Simulation summary

Hf4C3Sb (space group P63/mmc), P substituting for C (site 1 of 2), 1 in 18
functional: hybrid DFT (HSE06)
remark: doubtful
near-Fermi-level density of states (DOS, window half-width ≈ 0.4 eV): 0.315 states/eV per atom

orthorhombic NbWV2S8 (space group Imm2)
functional: rVV10
near-Fermi-level density of states (DOS, window half-width ≈ 0.4 eV): 0.462 states/eV per atom
near-EF spin polarization: -19.32 %
largest atomic spin magnetic moment: 0.848 μB

rhombohedral MoCu5 (space group R32)
functional: DFT (LDA)
near-Fermi-level density of states (DOS, window half-width ≈ 0.4 eV): 0.780 states/eV per atom
near-EF spin polarization: 4.50 %
largest atomic spin magnetic moment: 0.545 μB

trigonal WCoGe (space group P31m)
functional: DFT (r2SCAN)
near-Fermi-level density of states (DOS, window half-width ≈ 0.4 eV): 0.638 states/eV per atom
near-EF spin polarization: -24.39 %
largest atomic spin magnetic moment: 1.158 μB

hexagonal BaPd2Cu3 (space group P6/mmm)
functional: WC
near-Fermi-level density of states (DOS, window half-width ≈ 0.4 eV): 0.306 states/eV per atom

triclinic Ti3Te5 (space group P-1), neutral Te vacancy defect (v_Te) (site 3 of 5), periodic cell with 32 atoms
functional: DFT (LDA)
near-Fermi-level density of states (DOS, window half-width ≈ 0.4 eV): 0.849 states/eV per atom

trigonal In3N2As (space group P3m1), S replacing N (S_N) (site 1 of 2), sublattice concentration 1/8
functional: r²SCAN+D3(BJ)-ATM
near-Fermi-level density of states (DOS, window half-width ≈ 0.4 eV): 0.135 states/eV per atom

Hf4TaSSe9 (space group P1), neutral Se vacancy (site 8 of 9), 30-atom cell
functional: r²SCAN+D3(BJ)
near-Fermi-level density of states (DOS, window half-width ≈ 0.4 eV): 0.157 states/eV per atom

orthorhombic Nb7ReRh8 (space group Fmmm), two dopants in close proximity
functional: r²SCAN+SOC
near-Fermi-level density of states (DOS, window half-width ≈ 0.4 eV): 0.745 states/eV per atom

Ti3MoN2 (space group C2/m)
functional: HISS
near-Fermi-level density of states (DOS, window half-width ≈ 0.4 eV): 0.320 states/eV per atom

trigonal Hf5TiC3N3 (space group P3m1), B replacing N (B_N) (site 2 of 3), sublattice concentration 1/9
functional: HISS
near-Fermi-level density of states (DOS, window half-width ≈ 0.4 eV): 0.173 states/eV per atom

fcc NpH2
functional: DFT (LDA)
remark: not the ground state
near-Fermi-level density of states (DOS, window half-width ≈ 0.4 eV): 1.681 states/eV per atom
near-EF spin polarization: 78.87 %
largest atomic spin magnetic moment: 2.823 μB